1. amorphous SiO2 (4.1 OH/nm²), etch step (*O)3Si(OH) + HF(g) → (*O)3SiF + H2O(g) (HF replacing OH, with a neighbouring group of the surface as the proton's relay), one Si at the site coordinated before the step to O at 1.59, 1.61, 1.64 and 1.65 Å, 1.45 nm² simulation cell: RPBE//r2SCAN+rVV10 (remark: r2SCAN+rVV10 missed its lab check on barriers; one patch of a glass that a learned potential made; one site of one small amorphous model; the surface is metastable, as it has a lower form) transition-state energy relative to the adsorbed products 0.74 eV
2. otherwise H-terminated diamond(001)-(2×1) surface, reaction BH2* → BH* + H* (decomposition of an adsorbed fragment; the group's H moves to a surface C atom that is bonded to its site) at the two atoms of one dimer (C-BH2 and bare C), surface cell area 1.01 nm²: ωB97M-V//r2SCAN+rVV10 with a CCSD(T) cluster correction (remark: r2SCAN+rVV10 missed its lab check on barriers; other bonds change too; the surface rearranged as it relaxed) reverse barrier 0.96 eV
3. GaN(0001) with 75% of the surface Ga atoms terminated by NH2 and 25% by NH3, etch step *Ga + *NH2 + HF(g) + HF(g) → *Ga-F + HF(g) + NH3(g) (HF turning NH2 into NH3, with a second HF as the proton's relay), surface unit cell of 1.05 nm²: ωB97M-V//r2SCAN+rVV10 (remark: not checked against measurements; a barrierless path may exist; a higher saddle may lie on the way; the polar slab has an unscreened field; the saddle covers only a later part of the step; the saddle covers only part of the step) transition-state energy relative to the adsorbed products 0.27 eV
4. Si• with Ge, O and Si back bonds near the interface of HfO2/SiO2 on Si0.75Ge0.25(001) coherently strained to Si, 0.6 Å into the Si0.75Ge0.25 from interface 1, the upper (001) face of Si0.75Ge0.25 against SiO2, total charge 0, reaction: Si-H + H2S → Si-SH + H2: r2SCAN+rVV10 (remark: one path at one site in one model; an end point may not be fully relaxed; the products have a lower arrangement; not checked against measurements) reverse barrier 2.23 eV
5. 5-coordinated surface site of ScF3 (100), ligand transfer F* + BBr3 → Br* + BFBr2, which hands Br to a top Sc atom (originally bonded to 5 F), surface unit cell of 1.62 nm²: HSE06-D3(BJ)//r2SCAN+rVV10 (remark: r2SCAN+rVV10 missed its lab check on barriers; a higher saddle may lie on the way; a lower path may exist; the saddle covers only a later part of the step; the saddle covers only part of the step) transition-state energy relative to the adsorbed products 0.96 eV
6. (2×1)-reconstructed Si(001) slab with the remaining surface sites capped by H atoms, reaction SnH3* + H* → SnH2* + H2(g) (elimination from an adsorbed fragment; the group's H leaves with the other site's H) at the two atoms of one dimer (Si-SnH3 and Si-H), 2.36 nm² surface cell: HSE06-D3(BJ)//r2SCAN+rVV10 (remark: not checked against measurements; a state may be no true minimum; the path's product lies well above the lowest) reverse energy barrier from the product state before desorption 0.07 eV
7. Si DB backed by three O atoms near the Si0.75Ge0.25(110)/SiO2 interface, Si0.75Ge0.25 strained to Si, 4.3 Å into the amorphous SiO2 from interface 2, total charge 0, reaction: Si-H + HCl → Si-Cl + H2: r2SCAN+rVV10 (remark: one path at one site in one model; not checked against measurements) reverse barrier 2.50 eV
8. O vacancy in the interfacial region between Al2O3 and the In-terminated InAs(001) substrate, 0.4 Å into the amorphous Al2O3 from interface 1, the upper cation-terminated (001) face of InAs against Al2O3, total charge 0, reaction: the O vacancy + H2 → 2 H on its cations: DFT-r2SCAN (remark: one path at one site in one model; the H2 is bound to the site; an end point may not be fully relaxed; may include a change elsewhere in the stack; not checked against measurements) reverse barrier 0.91 eV
9. clean (110) face of GeO2 in the tetragonal rutile structure, etch step *GeCl2 + HCl(g) → *GeCl2-Cl + H (on 1 O) (HCl splitting its H-Cl bond; once the site has reacted with 2 HCl), 1.07 nm² supercell: rev-vdW-DF2//r2SCAN+rVV10 (remark: not checked against measurements; other bonds change too; sensitive to the slab's thickness) reverse barrier 1.19 eV
10. hydroxylated α-Al2O3(0001) with 15.3 bridging OH/nm², reaction O-AlMe(OiPr)* + O3 → O-Al(OiPr)(OOOMe)* (oxidant's insertion; following O-H* + AlMe2(OiPr) → O-AlMe(OiPr)* + CH4; the grafted Al is bonded to one O and one OH of the surface), surface cell area 1.37 nm²: r2SCAN+rVV10 (remark: not checked against measurements; a barrierless path may exist; a higher saddle may lie on the way; a lower path may exist; one determinant describes ozone poorly; the saddle covers only a later part of the step; the saddle covers only part of the step; the saddle may be that of another motion) reverse barrier 2.22 eV
11. bare AlN(10-10), etch step CF3I(g) → CF2 (on 1 Al) + F (on 1 Al) + I (on 1 Al), where the CF2 is held only through its F, with no bond from its C to the surface (CF3I breaking its C-I bond), 0.93 nm² cell: rev-vdW-DF2//r2SCAN+rVV10 (remark: not checked against measurements; a far lower form of the product probably exists) reverse barrier 0.55 eV
12. Si3≡Si• dangling bond near the HfO2/Si(001) interface, 0.7 Å into the Si from interface 2, the lower (001) face of Si against HfO2, total charge 0, reaction: Si• + H2S → Si-SH + H: LC-ωPBE (remark: one path at one site in one model; a route with other bond changes is lower; the released atom ends up bonded, not free; not checked against measurements) reverse barrier 0.83 eV
13. O vacancy in the interfacial region between Al2O3 and the In-terminated InP(001) substrate, 5.8 Å into the amorphous Al2O3 from interface 1, the upper cation-terminated (001) face of InP against Al2O3, total charge +1, reaction: H in the O vacancy → the vacancy + H on a nearby anion: DFT-r2SCAN (remark: one path at one site in one model; the products have a lower arrangement; not checked against measurements) reverse barrier 0.07 eV, total-energy change from initial to final state 2.31 eV
14. W(110) clean surface, reaction Co(C5H5)(CO)* → Co(C5H5)* + CO* (further dissociation; following CoCp(CO)2 → Co(C5H5)(CO)* + CO*; the grafted Co is bonded to four W of the surface), surface cell area 1.13 nm²: RPBE//r2SCAN+rVV10 (remark: not checked against measurements) reverse barrier 0.00 eV
15. near-interface Si-O bond in amorphous SiO2/β-Ga2O3(-201), 1.7 Å into the amorphous SiO2 from interface 1, total charge 0, reaction: Si-O + H2 → Si-H + H-O: HISS (remark: one path at one site in one model; the bonds that change differ from those named; an end point may not be fully relaxed; more than one step, with one saddle converged; not checked against measurements) reverse barrier 1.67 eV
16. hydroxylated anatase TiO2(001), with 4.7 terminal OH per nm², reaction O-H* + SiH(NMe2)3 → O-SiH(NMe2)2* + HNMe2 (first ligand exchange), 1.28 nm² cell: HSE06-D3(BJ)//r2SCAN+rVV10 (remark: r2SCAN+rVV10 missed its lab check on barriers; a barrierless path may exist; a higher saddle may lie on the way; a lower path may exist; the saddle covers only a later part of the step; the saddle covers only part of the step) energy barrier of the reverse surface reaction, from adsorbed products 0.49 eV
17. F-covered Si0.5Ge0.5(100) surface (2×1, 1 F on each dimer atom), etch step (*Si)GeF3 + *Ge-F → *Si + *Ge + GeF4(g) (GeF4 leaving, with a neighbour's F; once the site has reacted with 2 F2), at the Ge that starts bonded to F at 1.70, F at 1.76, F at 1.76, F at 2.27 and Si at 2.37 Å, whose 2.37 Å bond breaks, 1.22 nm² cell: HSE06-D3(BJ)//r2SCAN+rVV10 with a ωB97M-V cluster correction (remark: r2SCAN+rVV10 missed its lab check on barriers; a higher saddle may lie on the way; may include the relief of strain in an etched pit; one random arrangement of the alloy; the saddle covers only a later part of the step; the saddle covers only part of the step) backward activation energy E_a,b (adsorbed products as reference) 0.55 eV
18. p(2×2)-O on Pt(111), fcc-hollow O at 0.25 ML coverage, reaction RuCp2 → C10H9Ru* + H* (dissociative adsorption), surface cell area 1.07 nm²: rev-vdW-DF2//r2SCAN+rVV10 (remark: r2SCAN+rVV10 missed its lab check on barriers; a higher saddle may lie on the way; its electronic state is in doubt; the saddle covers only a later part of the step; the saddle covers only part of the step) reverse barrier 0.10 eV
19. β-Si3N4(0001) with 6.0 NH2 and 6.0 NH per nm², etch step (*N)2(*NH)Hf(NH2) + HCl(g) → (*N)2(*NH)HfCl + NH3(g) (HCl replacing NH2; Hf in place of the reacting Si atom; the site also has a dative bond to *NH), 1.50 nm² cell: HSE06-D3(BJ)//r2SCAN+rVV10 (remark: r2SCAN+rVV10 missed its lab check on barriers; a barrierless path may exist; a higher saddle may lie on the way; the saddle covers only a later part of the step; the saddle covers only part of the step; the saddle may be that of another motion) backward activation energy E_a,b (adsorbed products as reference) 0.31 eV
20. threefold-coordinated Si atom (C_3≡Si•) near the interface of SiO2 on polar 4H-SiC faces, 0.8 Å into the 4H-SiC from interface 1, the Si face, (0001), of 4H-SiC against SiO2, total charge -1, reaction: Si-H → bare Si + H in a nearby bond: HISS (remark: one path at one site in one model; the climb out of an intermediate well exceeds this barrier; more than one step, with one saddle converged; the same calculation in HSE06 missed its lab check) reverse barrier 0.17 eV
21. otherwise H-covered Ge(001)-2×1, reaction SiHCl3(g) → SiHCl2* + Cl* (dissociative adsorption; SiHCl2 goes to the Ge atom and Cl to the B atom) at the two atoms of one dimer (bare Ge and bare B), 2.56 nm² cell: HSE06-D3(BJ)//r2SCAN+rVV10 (remark: r2SCAN+rVV10 missed its lab check on barriers; its electronic state is in doubt) reverse barrier 1.32 eV
22. m-HfO2(001), clean surface, etch step Br2(g) → Br (on 1 Hf and 1 O) + Br (on 2 Hf), with the surface's Hf-O formed, and Hf-O parted (Br2 breaking its Br-Br bond), surface unit cell of 1.06 nm²: r2SCAN+rVV10 (remark: not checked against measurements; a higher saddle may lie on the way; the saddle covers only a later part of the step; the saddle covers only part of the step; the surface is metastable, as it has a lower form) reverse barrier 0.49 eV
23. Ge3≡Ge• dangling bond near the Al2O3/Ge(001) interface, 0.7 Å into the Ge from interface 1, the upper (001) face of Ge against Al2O3, total charge 0, reaction: among the atoms of Ge-H + HF, a step that breaks Ge-F, Ge-H, Ge-O, Al-O, O-Al and O-H and forms Ge-O, Ge-O, Ge-F, Al-O, Al-O, Al-F and H-H: RPBE (remark: one path at one site in one model; a more direct path may be much lower; an end point may not be fully relaxed; may include a change elsewhere in the stack; more than one step, with one saddle converged; not checked against measurements) reverse barrier 0.99 eV
24. hydroxylated wurtzite ZnO(0001) with 5.6 bridging OH/nm², reaction O-ZnEt* + H2O2 → O-Zn(OEt)* + H2O (oxidant's insertion; following O-H* + ZnEt2 → O-ZnEt* + C2H6; the grafted Zn is bonded to one O and one OH of the surface), surface cell area 1.08 nm²: r2SCAN+rVV10 (remark: not checked against measurements; a higher saddle may lie on the way; other bonds change too; the polar slab has an unscreened field; the saddle covers only a later part of the step; the saddle covers only part of the step) energy barrier of the reverse surface reaction, from adsorbed products 3.00 eV
25. bare ZnS(110) of the F4̄3m zinc-blende polymorph, etch step *SH + *SH → *S + H2S(g) (H2S forming from SH and a neighbouring SH; once the site has reacted with 2 HF), surface unit cell of 1.22 nm²: ωB97M-V//r2SCAN+rVV10 (remark: not checked against measurements; a higher saddle may lie on the way; a lower path may exist; the initial surface may have a lower form; the saddle covers only a later part of the step; the saddle covers only part of the step; the saddle may be that of another motion) transition-state energy relative to the adsorbed products 2.02 eV
26. Ga dangling bond back-bonded to three N atoms near the SiO2/GaN(1-100) interface, 0.7 Å into the GaN from interface 2, total charge 0, reaction: Ga• + H2O → Ga-OH + H: HISS (remark: one path at one site in one model; the end was held apart, and is no minimum; a doubtful saddle; no saddle lies above both ends; not checked against measurements) reverse barrier 0.00 eV
27. In2O3(111) (bixbyite, Ia-3, fluorinated surface, 3.4 F/nm²), ligand transfer F* + Al(CH3)3 → CH3* + AlF(CH3)2, which hands CH3 to a top In atom (originally bonded to 3 O and 3 F; already with 2 CH3 in place of as many F; already 2.7 Å from its original site), surface unit cell of 1.78 nm²: rev-vdW-DF2//r2SCAN+rVV10 (remark: r2SCAN+rVV10 missed its lab check on barriers; a higher saddle may lie on the way; other bonds change too) transition-state energy relative to the adsorbed products 2.12 eV
28. bare Ta(110), reaction RuCp2 → Ru(C5H5)* + C5H5* (dissociative adsorption), 1.23 nm² cell: r2SCAN+rVV10 (remark: this method missed its lab check on barriers; a higher saddle may lie on the way; the saddle covers only a later part of the step; the saddle covers only part of the step) reverse barrier 1.60 eV
29. germanium dangling bond with two Si back-bonds and one Ge back-bond near the SiO2/Si0.5Ge0.5(001) interface, Si0.5Ge0.5 relaxed, 1.4 Å into the Si0.5Ge0.5 from interface 1, total charge +1, reaction: Ge-H + H on an anion → bare Ge + H2: DFT-r2SCAN (remark: one path at one site in one model; the same calculation in HSE06 missed its lab check) reverse barrier 0.41 eV
30. (100) LiF, ligand transfer F* + BFCl2 → Cl* + BF2Cl, which hands Cl to a top Li atom (originally bonded to 5 F), surface unit cell of 1.18 nm²: RPBE//r2SCAN+rVV10 (remark: r2SCAN+rVV10 missed its lab check on barriers; a higher saddle may lie on the way; a lower path may exist; the saddle covers only a later part of the step; the saddle covers only part of the step) transition-state energy relative to the adsorbed products 0.25 eV
31. Ga dangling bond back-bonded to three N atoms near the HfO2/GaN(0001) interface, 0.7 Å into the GaN from interface 1, the Ga face, (0001), of GaN against HfO2, total charge 0, reaction: Ga• + H2O → Ga-OH + H: DFT-r2SCAN (remark: one path at one site in one model; the end was held apart, and is no minimum; the released atom ends up bonded, not free; a doubtful saddle; no saddle lies above both ends; not checked against measurements) reverse barrier 0.00 eV
32. dangling bond on an N atom bonded to two Si, near the Si2N2O–Si(001) interface, 4.7 Å into the amorphous Si2N2O from interface 2, total charge 0, reaction: N• + H2 → N-H + H: HISS (remark: one path at one site in one model; the released atom ends up bonded, not free; not checked against measurements) reverse barrier 1.08 eV